* 4H-SiC in P63mc, S on C's site next to vanadium (V, which isn't a vacancy) on Si's site, 4H polytype, charge 0, spin 3/2, on the quasi-cubic site of C and the quasi-cubic site of Si, about Cs symmetry, nucleus: Si with 4 C at 1.82 to 1.91 Å, 3.14 Å from the atom with the most spin, mean of 2 alike: DD-PBE0 on HSE06 geometries (remark: the isotropic part lacks core polarization) isotropic hyperfine constant a(²⁹Si) -27.2 MHz, ²⁹Si dipolar hyperfine coupling T (A∥ = a_iso + 2T) -0.73 MHz